When Ge5C in P2_1 is calculated with r²SCAN, the shortest distance from C to its first shell of neighbours is 2.023 Å and the longest distance from C to its first shell of neighbours is 2.093 Å.
When Ba3SrC8 in C2 is calculated with HSE, the shortest distance from C to its first shell of neighbours is 1.250 Å and the longest distance from C to its first shell of neighbours is 1.251 Å.